Simulation summary

formula & symmetry & system & theory & remark & surface energy [J/m2] & measured \\
\hline
gallium monoarsenide (GaAs) & P63/mmc, No. 194 & (11-20) slab, film 5.6 angstroms in thickness & PET-OMat-S (machine-learned potential) & - & 0.37 & GaAs (zinc-blende, F-43m): surface energy 0.86 J/m² ((110) face) \\
YTiSi & P4/nmm, No. 129 & (100) slab, film 4.0 angstroms in thickness & BLYP & doubtful: it includes the strain energy of another functional's geometry & 1.26 & - \\
Zr4AlPb & P-6m2, No. 187 & (11-20) slab, film 7.5 angstroms in thickness & PBEsol & - & 1.58 & - \\
Ta2AsP & Imm2 & (010) surface, 6.8 Å film & PBEsol & doubtful: it includes the strain energy of another functional's geometry & 2.73 & - \\
CSi4 & C2/m & (010) surface, 3.5 Å film & PBE & doubtful: it includes the strain energy of another functional's geometry & 0.84 & - \\
ZrVN2 & R-3m, No. 166 & (10-10) slab, film 3.6 angstroms in thickness & PBEsol & - & 2.18 & - \\
InAl2 & P-3m1, No. 164 & (10-10) slab, film 8.0 angstroms in thickness & PET-MAD-S 1.6 (machine-learned potential) & - & 0.59 & - \\
monoclinic KO3Cl & P21/m, No. 11 & (010) slab, film 8.4 angstroms in thickness & SevenNet-l3i5 (machine-learned potential) & - & 0.19 & - \\
hawleyite (cadmium monosulfide) & - & (110) slab, film 12.6 angstroms in thickness & rSCAN & doubtful: it includes the strain energy of another functional's geometry & 0.45 & - \\
roquesite (copper indium disulfide) & - & (110) slab, film 3.9 angstroms in thickness & SevenNet-l3i5+D3(BJ) (machine-learned potential) & - & 0.57 & - \\
B31 nickel monosilicide & - & (100) slab, film 10.3 angstroms in thickness & PBEsol & doubtful: it includes the strain energy of another functional's geometry & 2.59 & - \\
MgCdAsCl & P3m1, No. 156 & (11-20) slab, film 6.6 angstroms in thickness & r2SCAN & - & 0.33 & - \\
orthorhombic nickel monogermanide & - & (100) slab, film 10.5 angstroms in thickness & PET-OMat-S (machine-learned potential) & - & 1.63 & - \\
Mg2AgZn & Fm-3m, No. 225 & (110) slab, film 9.4 angstroms in thickness & PBE & - & 0.73 & - \\
ordered RuGe0.5Si0.5 & P21, No. 4 & (001) slab, film 4.8 angstroms in thickness & PET-OMat-S (machine-learned potential) & - & 1.95 & - \\
TiMoN & Imma, No. 74 & (110) slab, film 5.9 angstroms in thickness & PBEsol & - & 2.87 & - \\